DFT results

r2SCAN meta-GGA gives La2PdPtP2 [P-6m2] (remark: metallic, and in good metals electrons carry most of the heat) a Wiedemann–Franz electronic thermal conductivity at room temperature of 15 W/m-K, a B/G of 2.39, a vl of 4.63 km s⁻¹, a shear wave velocity of 2.40 km s⁻¹, a Debye velocity of 2.69 km s⁻¹, a Debye characteristic temperature of 289 K and an amorphous limit of the lattice thermal conductivity of 0.69 W/m-K.